Computed values

Ge7C in No. 12 ((001) biaxial strain, ε∥ = +2.25%, ε⊥ = 0) was studied in LDA, where its calculated bandgap equals 0.00 eV.
WSe3 (tungsten triselenide) in No. 221 was studied in rSCAN, where its calculated bandgap equals 0.00 eV.
A sheet of ZrSnSe4 (-2.4% uniaxial strain in its plane, at right angles to a shortest lattice vector) was studied in PBEsol, where its calculated bandgap equals 0.00 eV.
Within PBEsol, Fe3Ni2 in No. 123 ((001) biaxial strain, ε = -2%) is found to have a calculated bandgap of 0.00 eV.